Calculated properties

Calculations on interstitial O in monoclinic HfO2 (space group P21/c) (charge 0, on the O site with 3 Hf at 2.04 to 2.14 Å, atom: Hf with 8 O at 2.07 to 2.29 Å, 2.2 Å from the defect) with r²SCAN yield a ground-state partial charge on hafnium from Bader analysis of 2.65 e and a shift in the QTAIM atomic charge of Hf from its value in the defect-free crystal of 0.00 e.

With r2SCAN on r2SCAN+rVV10 geometries, we obtain for a Hf atom (in C6H20HfN3O3Sn; bonded to 2 O and 3 N) of the adsorbed product of the step Sn-O-H* + Hf(NMe2)4 → Sn-O-Hf(NMe2)3* + HNMe2 (earlier: SnCl4 binds at O-H and loses Cl as HCl, then H2O replaces the grafted group's Cl with OH, releasing HCl (three times)) on (101)-oriented α-cristobalite SiO2 with a single-silanol surface concentration of 4.9 × 10¹⁴ cm⁻² (adsorbed at an areal density of 0.61/nm²) (remark: the product may have lower forms) an initial-state Bader charge of Hf (no core hole) of 2.43 e, a QTAIM charge of Hf in the presence of the core hole, including the hole's charge of 2.46 e and a core-hole-induced increase in the adsorbate's Bader electron count (overestimates CT) of 0.11.